SnSiO4 (Cc), +2.4% uniaxial strain along [010], other dimensions held; DFT-r2SCAN (remark: doubtful); directionally averaged hole effective mass (harmonic mean) 3.688 m₀
CdBe5Se6 (P3m1, No. 156); WC; directionally averaged hole effective mass (harmonic mean) 0.517 m₀
GaAlO3 (R3c, No. 161), -3% biaxial strain in the (0001) plane; GLLB-SC; directionally averaged hole effective mass (harmonic mean) 1.767 m₀
GaAl2N3 (P3m1, No. 156); DFT-PBE; directionally averaged hole effective mass (harmonic mean) 0.710 m₀
Be2LuN2Cl (P-6m2, No. 187); PW91 (remark: doubtful); directionally averaged hole effective mass (harmonic mean) 1.118 m₀
HfGe2SiO8 (Cmm2, No. 35); DFT (LDA); directionally averaged hole effective mass (harmonic mean) 1.549 m₀; Hill shear modulus 137.6 GPa; VRH Young's modulus 350.2 GPa
Zr3Si3N8 (R3, No. 146); revPBE; directionally averaged hole effective mass (harmonic mean) 1.475 m₀
YScGaN3 (Cm, No. 8), -3% biaxial strain in the (001) plane, other dimensions held; DFT-PBEsol; directionally averaged hole effective mass (harmonic mean) 0.320 m₀; strain energy Es 31.66 meV/atom; mean biaxial stress (tension positive) -15.04 GPa
InBiSb4Se6Te3, 2D sheet, +2.4% biaxial strain in its plane; DFT-PBE; directionally averaged hole effective mass (harmonic mean) 0.668 m₀
PbTiO3 (Pm-3m, No. 221), on the lattice of PbHfO3; DFT-PBE (remark: doubtful); directionally averaged hole effective mass (harmonic mean) 1.580 m₀
La2Y3LuO9 (Cm, No. 8), -3% biaxial strain in the (100) plane; DFT-PBE (remark: doubtful); directionally averaged hole effective mass (harmonic mean) 4.033 m₀
WO2, 2D sheet; DFT-PBE; directionally averaged hole effective mass (harmonic mean) 0.786 m₀; in-plane ⟨Y2D⟩ 239.4 N/m
LiAgClBr (P4/mmm, No. 123); DFT-PBEsol; directionally averaged hole effective mass (harmonic mean) 0.502 m₀; Hill shear modulus 13.36 GPa; VRH Young's modulus 36.34 GPa; second-order elastic constant C11 58.21 GPa; second-order elastic constant C12 35.06 GPa
ordered In0.5Al1.5O3 (R-3, No. 148); DFT-PBE (remark: doubtful); directionally averaged hole effective mass (harmonic mean) 2.038 m₀
ordered Ga0.75Al0.25N (R-3m, No. 166), +1.5% biaxial strain in the (0001) plane, other dimensions held; r²SCAN+D3(BJ); directionally averaged hole effective mass (harmonic mean) 0.713 m₀
HfSnGe2O8 (I-4, No. 82), +1.6% uniaxial strain along [001]; DFT-PBEsol (remark: doubtful); directionally averaged hole effective mass (harmonic mean) 1.134 m₀
ordered Hf0.5Zr0.5S2 (P2/m, No. 10), +2% biaxial strain in the (100) plane, other dimensions held; r²SCAN+rVV10; directionally averaged hole effective mass (harmonic mean) 0.730 m₀
ordered AlP0.75As0.25 (R3m, No. 160), +4.5% shear strain between [0001] and [11-20]; PBE+D3(BJ); directionally averaged hole effective mass (harmonic mean) 0.345 m₀; strain energy Es 5.416 meV/atom; shear stress 1.845 GPa
LaTaO4 (P2/c, No. 13), +4.5% shear strain between [001] and [010]; DFT-PBE; directionally averaged hole effective mass (harmonic mean) 1.944 m₀; strain energy Es 5.650 meV/atom; shear stress 2.853 GPa
MgSnO2 (Imma, No. 74), -3.6% uniaxial strain along [010], other dimensions held; LAK (remark: doubtful); directionally averaged hole effective mass (harmonic mean) 0.633 m₀
Zn2SO4 (P2/c, No. 13); r²SCAN+rVV10; directionally averaged hole effective mass (harmonic mean) 0.694 m₀
Mg2Pb3Se5 (I4/mmm, No. 139); optB88-vdW; directionally averaged hole effective mass (harmonic mean) 0.209 m₀
AuI (P42/ncm); vdW-DF-C09; directionally averaged hole effective mass (harmonic mean) 0.505 m₀
Hg11Ga4P4Cl16 (C2/m, No. 12); r²SCAN+D4 (remark: doubtful); directionally averaged hole effective mass (harmonic mean) 2.348 m₀
Cs2Pb2Cl3Br3 (P-4m2), +2% biaxial strain in the (001) plane; optB88-vdW; directionally averaged hole effective mass (harmonic mean) 0.175 m₀
rhombohedral KNbO3 (R3m, No. 160); DFT-PBEsol (remark: doubtful); directionally averaged hole effective mass (harmonic mean) 1.651 m₀
Cu2Se (Pn-3m, No. 224); DFT-PBEsol (remark: doubtful); directionally averaged hole effective mass (harmonic mean) 0.668 m₀; vs observed: Cu2Se (α, Fm-3m): hole mass = 0.5 m_e
ordered Sr0.5Ca0.5S (P4/mmm, No. 123); DFT-PBEsol; directionally averaged hole effective mass (harmonic mean) 0.483 m₀; Hill shear modulus 37.56 GPa; VRH Young's modulus 92.37 GPa; second-order elastic constant C11 104.1 GPa; second-order elastic constant C12 46.16 GPa
ZrCl4 (P2/c, No. 13), -3% uniaxial strain along [100], other dimensions held; optB88-vdW (remark: doubtful); directionally averaged hole effective mass (harmonic mean) 1.458 m₀
α-SnSe (Pnma); LDA (VWN) (remark: doubtful: the k-points may have missed a band edge, or a crossing of bands); directionally averaged hole effective mass (harmonic mean) 0.262 m₀; vs observed: hole mass = 0.15 m_e (orthorhombic, distorted NaCl)
SrSnS3 (Pnma, No. 62), +4.5% uniaxial strain along [100], other dimensions held; DFT-PBEsol; directionally averaged hole effective mass (harmonic mean) 0.813 m₀; strain energy Es 8.447 meV/atom; uniaxial tensile stress (negative in compression) 2.655 GPa
ScCuS2 (P3m1, No. 156); DFT-r2SCAN; directionally averaged hole effective mass (harmonic mean) 0.569 m₀